When an In atom (bonded to 6 O; 3.81 Å from the defect) at an O vacancy holding one H (charge -1; as H on metal; the missing O was bonded to 3 In and 1 Ga; nearest metals In at 2.1 Å, In at 2.3 Å, Ga at 2.4 Å, In at 2.6 Å and Ga at 3.7 Å) in am-InGaZnO4 is calculated with r²SCAN (remark: not checked against measurements; a learned potential made the glass; metals trap two of the electrons, and in HSE06 such forms are almost never as stable as charge +1; without the cell's charged background, about 0.2 eV higher per unit of positive charge; with the core hole its sign may differ), the ΔEB(In 1s, initial state) with respect to the pristine-film In average is -0.41 eV and the defect-induced initial-state shift in the In 1s binding energy of the same atom is -0.12 eV.